DFT results

[PET-MAD-S 1.6 (machine-learned potential)] Mg1 Pb1 S2 [Pmmn]: E_form = -1.14 eV per atom